{"compound": "α-cobalt", "space_group": "P6_3/mmc", "method": "DFT-PBEsol", "net magnetic moment μ [μ_B/atom]": 1.58, "experimental value": "saturation moment per atom 1.72 μB (extrapolated to 0 K)"}
{"compound": "MnAgCuSbS4", "space_group": "I-4", "method": "DFT (LDA)", "net magnetic moment μ [μ_B/atom]": 0.50}
{"compound": "Ba2SrMn2O8", "space_group": "R-3m", "system": "-1.5% biaxial strain in the (0001) plane", "method": "DFT-HSE06", "net magnetic moment μ [μ_B/atom]": 0.31}
{"compound": "NiCd3O4", "space_group": "Pmmm", "method": "DFT (LDA)", "net magnetic moment μ [μ_B/atom]": 0.00}
{"compound": "Au5Cr", "space_group": "C2/m", "method": "DFT-HSE06", "remark": "not the ground state", "net magnetic moment μ [μ_B/atom]": 0.76}
{"compound": "ScRhNi2", "space_group": "P4/mmm", "method": "optB86b-vdW", "net magnetic moment μ [μ_B/atom]": 0.18}
{"compound": "BaIr", "space_group": "R-3m", "system": "at 6 GPa", "method": "DFT-r2SCAN", "remark": "doubtful", "net magnetic moment μ [μ_B/atom]": 0.00}
{"compound": "FeInCaF6", "space_group": "P312", "method": "DFT-PBEsol", "net magnetic moment μ [μ_B/atom]": 0.56}
{"compound": "Cu2ZrY", "space_group": "Fm-3m", "method": "DFT-PBEsol", "remark": "doubtful", "net magnetic moment μ [μ_B/atom]": 0.14}
{"compound": "AgCd2Fe", "space_group": "P4/mmm", "system": "+2% (001) biaxial strain", "method": "PBEsol+SOC", "net magnetic moment μ [μ_B/atom]": 0.62}
{"compound": "RuNa2Br6", "space_group": "R-3", "method": "OFR2", "net magnetic moment μ [μ_B/atom]": 0.22}
{"compound": "TiCo", "space_group": "P4/mmm", "system": "lattice fixed to that of CoMn", "method": "DFT-PBEsol", "remark": "doubtful", "net magnetic moment μ [μ_B/atom]": 0.00}